First-principles data

Rb₂K₂OBr₂ (I4/mmm, No. 139) / vdW-DF2 (remark: doubtful) / reciprocal of the direction-averaged inverse hole effective mass: 1.492 m₀
TiCoBi (F4̄3m, No. 216) / r2SCAN / reciprocal of the direction-averaged inverse hole effective mass: 0.620 m₀ / isotropic shear modulus μ (Hill approximation): 62.05 GPa / Hill-averaged Young's modulus: 161.6 GPa / elastic modulus C11: 248.7 GPa / elastic modulus C12: 80.02 GPa
Ca₃SrNb₂O₉ (P3̄m1, No. 164) / r²SCAN+D3(BJ) (remark: doubtful) / reciprocal of the direction-averaged inverse hole effective mass: 1.872 m₀
Na₂InGaTe₄ (I4̄, No. 82) / WC / reciprocal of the direction-averaged inverse hole effective mass: 0.391 m₀